{"formula": "TaV2N", "sg": "C2/m", "case": "(010) surface, 4.4 Å film", "xc": "PBEsol", "work function φ [eV]": 4.3}
{"formula": "ScPt₂In", "case": "slab cut parallel to the (110) plane, with a thickness of about 7 Å", "xc": "HSE12s+SOC", "work function φ [eV]": 4.4}
{"formula": "Ni2CuAl2", "sg": "R3m", "case": "(11-20) surface, 5.3 Å film", "xc": "HSE03", "work function φ [eV]": 4.3}
{"formula": "(100)-oriented NiCu₅ surface", "sg": "C2/m", "case": "film thickness 15.0 Å", "xc": "PBEsol", "work function φ [eV]": 4.5}
{"formula": "Fe₃Sn", "case": "slab cut parallel to the (101̄0) plane, about 9 Å thick, with lead in place of the outermost tin", "xc": "BLYP", "work function φ [eV]": 3.8}
{"formula": "Zr2Ag3", "sg": "I4/mmm", "case": "(110) surface, 7.1 Å film", "xc": "r2SCAN+SOC", "work function φ [eV]": 4.0}
{"formula": "(100)-oriented GeSiC₂ surface", "sg": "Ama2", "case": "film thickness 13.2 Å", "xc": "HSE06", "work function φ [eV]": 4.8}
{"formula": "(100)-oriented In₃BiTe₄ surface", "sg": "I4/mmm", "case": "film thickness 15.6 Å", "xc": "r2SCAN", "work function φ [eV]": 4.3}
{"formula": "(100)-oriented Ta₆Ru₅Rh surface", "sg": "C2/m", "case": "film thickness 12.5 Å", "xc": "PBEsol", "work function φ [eV]": 4.6}
{"formula": "Ni₂Si (dinickel silicide)", "sg": "Fm3̄m", "case": "(111) surface, film thickness 12.1 Å", "xc": "LDA", "work function φ [eV]": 4.6, "expt.": "Ni2Si (Pnma): work function 4.94 eV"}
{"formula": "(010)-oriented Hf₂CoAu surface", "sg": "P2₁/m", "case": "film thickness 4.2 Å", "xc": "rMS-RPBEl", "work function φ [eV]": 4.0}
{"formula": "(100)-oriented HfZrZn₄ surface", "sg": "Immm", "case": "film thickness 8.5 Å", "xc": "r2SCAN", "work function φ [eV]": 4.5}
{"formula": "Pt₂AuSn₄", "case": "slab cut parallel to the (0001) plane, around 9 Å in thickness, indices relative to the ordered structure's axes", "xc": "MVS", "work function φ [eV]": 4.1}
{"formula": "(010)-oriented SrLaO₄ surface", "sg": "Cm", "case": "film thickness 6.1 Å", "xc": "HISS", "work function φ [eV]": 5.1}
{"formula": "(110)-oriented PdAgZn₂ surface", "sg": "Fm3̄m", "case": "film thickness 8.7 Å", "xc": "PBEsol", "work function φ [eV]": 4.8}
{"formula": "(101̄0)-oriented Ca₄In₃ surface", "sg": "R3̄", "case": "film thickness 8.3 Å", "xc": "LDA", "work function φ [eV]": 2.6}
{"formula": "BaCuSe2", "case": "(001) film, about 9 Å thick (on the ordered crystal's own axes), with Te for the outermost Se", "xc": "PBEsol", "work function φ [eV]": 5.3}
{"formula": "SrAl", "case": "slab cut parallel to the (101̄0) plane, about 12 Å thick, with zinc in place of the outermost aluminum", "xc": "r2SCAN", "work function φ [eV]": 2.6}
{"formula": "(101̄0)-oriented CrRu₃ surface", "sg": "P6₃/mmc", "case": "film thickness 11.5 Å", "xc": "rev-vdW-DF2", "work function φ [eV]": 5.0}
{"formula": "(0001)-oriented MgNi₃ surface", "sg": "P6₃/mmc", "case": "film thickness 8.2 Å", "xc": "PBEsol", "work function φ [eV]": 4.5}
{"formula": "Hf3RuPd2", "case": "(110) film, about 9 Å thick, with Pt for the outermost Pd", "xc": "PBEsol", "work function φ [eV]": 4.1}
{"formula": "(110)-oriented Au₃Ag₂ surface", "sg": "P4/m", "case": "film thickness 18.0 Å", "xc": "BEEF-vdW", "work function φ [eV]": 4.7}
{"formula": "(001)-oriented Ta₆RhPt₅ surface", "sg": "Immm", "case": "film thickness 11.8 Å", "xc": "r2SCAN", "work function φ [eV]": 4.5}
{"formula": "MnP-type NiSi", "sg": "Pnma", "case": "(001) surface, 5.5 Å film", "xc": "HSEsol", "work function φ [eV]": 4.4, "expt.": "NiSi (Pnma): work function 4.82 eV"}
{"formula": "RuInI6", "sg": "C2", "case": "sheet, 1 layer", "xc": "BEEF-vdW", "work function φ [eV]": 5.8}
{"formula": "(110)-oriented Cs₂TcBr₆ surface", "sg": "Fm3̄m", "case": "film thickness 3.7 Å", "xc": "r2SCAN+SOC", "work function φ [eV]": 5.4}
{"formula": "Li2CuSn2", "case": "(001) film, about 10 Å thick, with Ag for the outermost Li", "xc": "r2SCAN", "work function φ [eV]": 4.5}
{"formula": "ScSi (scandium monosilicide)", "sg": "Pnma", "case": "(001) surface, film thickness 5.3 Å", "xc": "r2SCAN", "work function φ [eV]": 3.7}
{"formula": "(110)-oriented Y₂ScAg surface", "sg": "P4/mmm", "case": "film thickness 9.9 Å", "xc": "PBEsol", "work function φ [eV]": 3.1}
{"formula": "Hf2Pt2InSb", "sg": "I-42d", "case": "(110) surface, 6.7 Å film", "xc": "PBEsol", "work function φ [eV]": 4.4}
{"formula": "(110)-oriented Ir₇Rh₃ surface", "sg": "C2/m", "case": "film thickness 11.0 Å", "xc": "HSE06", "work function φ [eV]": 5.4}
{"formula": "(101̄1)-oriented Nb₃N₂ surface", "sg": "R3̄c", "case": "film thickness 6.5 Å", "xc": "HISS", "work function φ [eV]": 3.2}